Computed values

| Compound | Space group | Case | Functional | Remark | Result | measured |
|---|---|---|---|---|---|---|
| R-Nb₂O₅ | - | biaxial ε∥ = +1.5%, (100) plane | r2SCAN+rVV10 | - | effective mass of electrons 0.75 m_0 | unstrained Nb2O5 (phase not stated): electron mass = 3 m_e (density-of-states) |
| Hg₃MgTe₄ | Amm2, orthorhombic | - | MS2 | doubtful: it includes the strain energy of another functional's geometry | heat of formation -0.35 eV per atom | - |